Simulation summary

α-aluminum oxide, N_O–N_O, charge +2, spin 1, about C1 symmetry, nucleus: Al with 5 O at 1.84 to 1.97 Å and 1 N at 2.05 Å, 2.05 Å from the atom with the most spin; HSE06; quadrupole coupling constant CQ(²⁷Al): 4.36 MHz; asymmetry of the EFG tensor: 0.42; local spin population from Voronoi analysis: 0.034 electrons; s-orbital spin population in the atom's PAW sphere: 0.005 electrons; p-orbital spin population in the atom's PAW sphere: 0.012 electrons; integrated d spin density inside the atomic PAW sphere: 0.008 electrons
aluminum nitride, Vac_Al–C_N, charge -1, spin 1/2, about Cs symmetry, nucleus: Al with 4 N at 1.86 to 1.89 Å, 1.89 Å from the atom with the most spin; r2SCAN on HSE06 geometries (remark: this charge is never the stable one); quadrupole coupling constant CQ(²⁷Al): -4.20 MHz; local spin population from Voronoi analysis: 0.001 electrons